With DFT-r2SCAN, we obtain for the (100) facet of monoclinic dibismuth tetroxide (C2/c, no. 15) an E_surf of 0.67 J m-2.
With r²SCAN+rVV10, we obtain for Na2TeO3 (P21/c) a calculated VBM–CBM gap of 3.60 eV.
With DFT-r2SCAN, we obtain for V3O (P21/m) a magnetic moment per atom of 0.00 μ_B/atom.
Calculations on CaTi4Sn3O12 (I4mm) with DFT-r2SCAN yield a density ρ of 4.95 g/cc, an energy above the lowest-energy combination of other phases of 62 meV per atom and an E_coh of 5.95 eV per atom.
With r²SCAN+rVV10, we obtain for orthorhombic zirconium(IV) selenide (Cmcm, no. 63) a density ρ of 5.15 g/cc and an E_coh of 5.24 eV per atom. As measured, ZrSe2 (P-3m1) has a cohesive energy of 5.09 eV per atom (heats of formation). As measured, ZrSe2 (hexagonal, P-3m1) has a density of 5.48 g/cm³.
Calculations on tetragonal Al2SnS4 (I4, no. 79) with DFT-HSE06 yield a calculated VBM–CBM gap of 2.75 eV.
With DFT-r2SCAN, we obtain for the (501) surface of Hf3Sn7O20 (P2/m) an ionisation energy of 7.71 eV.
With r²SCAN+D4, we obtain for UO2(SeO4) (P21/c) a formation energy per atom of -1.97 eV per atom. Experimentally, UO2(SeO4) (α) has a formation enthalpy of -1539.3 kJ/mol, or -1.9942 eV/atom (single crystal, 298.15 K, solution calorimetry).
Calculations on the (010) surface of Fe2Pd7 (C2/m) with DFT-r2SCAN yield an electron work function of 4.74 eV.
Calculations on Ra9Sn4O17 (I-4) with DFT-r2SCAN yield a calculated VBM–CBM gap of 2.40 eV.
With DFT-r2SCAN, we obtain for NaCo4Si2 (P4/nmm) (remark: the magnetic order is undecided) a magnetic moment per atom of 0.00 μ_B/atom.
Calculations on the (0001) facet of rhombohedral Ca2Fe9Al8 (R-3m, no. 166) with RPBE yield a RPBE molecular adsorption energy of N2 of -1.14 eV.
With DFT-HSE06, we obtain for orthorhombic K2ZnO2 (Ibam, no. 72) a calculated VBM–CBM gap of 3.82 eV.
With HSE06 with spin-orbit coupling, we obtain for tetragonal Ag2CdGeTe4 (I-4, no. 82) a calculated VBM–CBM gap of 0.57 eV.
Calculations on hexagonal PrPtSb (P-6m2, no. 187) with DFT-r2SCAN yield a compression modulus of 98 GPa.
Calculations on monoclinic CoPdSn2Te2 (P2_1/c, no. 14) with DFT-r2SCAN yield a formation energy per atom of -0.25 eV per atom.
With DFT-r2SCAN, we obtain for cubic Mg17Ga12 (I-43m, no. 217) a V/N of 19.3 Å^3/atom.
Calculations on ullmannite-type IrSbSe (P213) with r²SCAN+rVV10 yield a density ρ of 10.92 g/cc, an energy above the lowest-energy combination of other phases of -129 meV per atom and an E_coh of 4.92 eV per atom. Measurements on IrSbSe (P213) find a density of 11.04 g/cm³ (pyrite type, 298 K, ordered, X-ray density).
Calculations on AgTa3V2O13 (R-3c) with DFT-PBEsol yield a density ρ of 6.87 g/cc and an energy above the lowest-energy combination of other phases of 77 meV per atom.
With r²SCAN+rVV10, we obtain for trigonal Ti4Sb2Se3S8 (P3, no. 143) a calculated VBM–CBM gap of 0.00 eV.
Calculations on AlSi2C2N (Cmc21) with r²SCAN+rVV10 yield a V/N of 10.4 Å^3/atom.
With DFT-r2SCAN, we obtain for NaBa7Bi3Se3 (R3) a magnetic moment per atom of 0.00 μ_B/atom.
Calculations on Cs3VS4 (Pnma) with DFT-r2SCAN yield a compression modulus of 17 GPa.
Calculations on the (0001) facet of rhombohedral Sr2P (R-3m, no. 166) with DFT-r2SCAN yield an E_surf of 0.26 J m-2.
With DFT-r2SCAN, we obtain for KNb12C8Se8 (P-3m1) a density ρ of 6.03 g/cc, an energy above the lowest-energy combination of other phases of 48 meV per atom, an E_coh of 6.32 eV per atom and a N(EF) of 0.36 per eV per atom.
Calculations on Ag15Pd2Ir15S32 (R-3m) with r²SCANh yield a V/N of 19.5 Å^3/atom.
With r²SCAN+rVV10, we obtain for cubic Li2HgCl4 (Fd-3m, no. 227) a density ρ of 3.94 g/cc, an energy above the lowest-energy combination of other phases of 24 meV per atom and an E_coh of 2.87 eV per atom.
Calculations on monoclinic TiWO4 (P2_1/c, no. 14) with DFT-HSE06 yield a calculated minimum direct band gap of 0.75 eV.
With r²SCAN+U, we obtain for tetragonal Na2V3O8 (P4bm, no. 100) a density ρ of 2.86 g/cc and an energy above the lowest-energy combination of other phases of 57 meV per atom.
Calculations on La2ThScNi4 (Pm) with DFT-r2SCAN yield a V/N of 20.6 Å^3/atom.
With DFT-r2SCAN, we obtain for orthorhombic BaCaLa6Cu4N8 (Amm2, no. 38) a density ρ of 6.50 g/cc, an energy above the lowest-energy combination of other phases of 38 meV per atom, an E_coh of 5.13 eV per atom and a N(EF) of 0.21 per eV per atom.
With DFT-r2SCAN, we obtain for the (0001) surface of Ti3H (P-3m1) an E_surf of 0.19 J m-2.